DFT results

When the band of the C-C stretch of CH2 bonded to C and Si (mixed with the C-C stretch of CH3 bonded to C; rock of CH3 bonded to C; one mode per cell) at the reacting site after the step O-H* + Si(nPr)Cl3 → O-Si(nPr)Cl2* + HCl on low-cristobalite SiO2(101) (single-silanol coverage: 4.9 nm⁻²) (cell area 1.6 nm²) is calculated with PBEsol (remark: the product may have lower forms), the mean length of the stretching bonds is 1.532 Å.